compound; space group; theory; result
MnNi₆Cu₅; P2/m; r²SCAN; "magnetization 0.55 T; DOS spin polarization at EF -51 %"
Fe5Sn; Cmmm; r²SCAN; "magnetization 1.93 T; DOS spin polarization at EF -52 %"
YGe; Cmcm; r²SCAN; "magnetization 0.023 T; DOS spin polarization at EF -18 %"
Cu₂Fe₃P₆TeO₂₄; P1; r2SCAN+U; "magnetization 0.10 T; DOS spin polarization at EF 100 %"
Rb3PbPu3S8; R-3m; r2SCAN+rVV10; "magnetization 0.34 T; DOS spin polarization at EF 100 %"
Na3MoF7; Cm; r2SCAN+U; magnetization 0.16 T
K₃VCl₇; Cm; r2SCAN+U+rVV10; magnetization 0.038 T
Na₂PdP; Cmcm; r²SCAN; "magnetization 0.054 T; DOS spin polarization at EF -21 %"
CrMnAlC; P3̄m1; r²SCAN; "magnetization 0.69 T; DOS spin polarization at EF -32 %"
C30H36Cl4Mn2N6; P-1; r2SCAN+rVV10; magnetization 0.15 T
Fr₃Zn₂F₈; R3̄m; r²SCAN; "magnetization 0.042 T; DOS spin polarization at EF -99 %"
C₁₀H₈AgCuN₅O₈; P1̄; r2SCAN+rVV10; magnetization 0.035 T
BaCaAgZn; Amm2; r²SCAN; "magnetization 0.016 T; DOS spin polarization at EF 2 %"
Fe₂Ir; C2/m; r²SCAN; "magnetization 2.01 T; DOS spin polarization at EF -30 %"
K₄UPu₃O₁₂; Immm; r²SCAN; magnetization 0.37 T
V₆Si₅; Ibam; r²SCAN; "magnetization 0.11 T; DOS spin polarization at EF 16 %"